Calculated properties

r²SCAN gives H diffusion along the Σ5 twist grain boundary on the (001) plane of fcc Cu (remark: this method missed its lab check) a ΔE<sub>sub</sub> of H relative to the most stable H state there of 0.61 eV and an energy of interstitial H above the most favourable H configuration there of 0.00 eV.